{"compound": "Pt2Ge3", "space_group": "Pnma", "system": "(001) surface", "method": "RPBE", "E_ads of N2 (RPBE) [eV]": -0.01}